crystal  space group  case  method  (0/+1) charge transition level above the VBM [eV]  (0/+1) charge transition level below the CBM [eV]
HgZn2Se3  Cc  La on Hg's site  r2SCAN+rVV10 with HSE06 band edges  1.43  0.01